DFT results

- Si(001) surface with a 2×1 surface unit cell and Cl termination, reaction PH3(g) + Cl* → PH2* + HCl(g) (exchange with a surface group; the two bonds swap partners) at a surface Si atom, surface supercell of 2.36 nm²: RPBE//r²SCAN+rVV10 (remark: not checked against measurements; includes a rearrangement after desorption) desorption energy of the gas-phase product -1.06 eV
- fluorine-covered α-cristobalite SiO2(101) at 4.9 F atoms/nm², etch step (*O)2SiF2 + HF(g) + HF(g) → (*O)SiF3 + *OH + HF(g) (HF breaking the Si-O back bond, with a second HF as the proton's relay; once the site has reacted with 1 HF), in-plane cell area of 1.63 nm²: r²SCAN+rVV10 (remark: not checked against measurements; a better way to the gas may need less) desorption energy E_des of the volatile product 0.29 eV
- Si(001) surface with a 2×1 surface unit cell and Cl termination, reaction SiH4(g) + Cl* → H* + SiH3Cl(g) (exchange with a surface group; the two bonds swap partners) at a surface Ge atom next to Ge, surface supercell of 2.36 nm²: RPBE//r²SCAN+rVV10 (remark: not checked against measurements; includes a rearrangement after desorption; other bonds change too) desorption energy of the gas-phase product -1.07 eV
- (0001)-oriented β-Si3N4 covered by OH and NH species at respective areal densities of 6.0 and 6.0 per nm², etch step (*N)2SiF2 + HF(g) + NH3(g) → (*N)SiF3 + *NH + NH3(g) (HF breaking the Si-N back bond, with NH3 as the proton's relay; once the site has reacted with 1 HF; the site also has a dative bond to *NH2), in-plane cell area of 1.50 nm²: HSE06-D3(BJ)//r²SCAN+rVV10 (remark: not checked against measurements; a better way to the gas may need less; the surface is metastable, as it has a lower form) desorption energy E_des of the volatile product 0.62 eV
- hydroxylated m-HfO2(-111) with 2.3 terminal OH and 2.3 μ-OH per nm², etch step *Hf + *OH + HCl(g) → *Hf-Cl + H2O(g) (HCl turning OH into H2O), cell area 1.31 nm²: rev-vdW-DF2//r²SCAN+rVV10 (remark: not checked against measurements; a better way to the gas may need less; other bonds change too) desorption energy of the volatile product 2.79 eV